Calculated properties

Task: estimate the HSE06 result for MgHfZn (I4mm).
Answer: B_0 72 GPa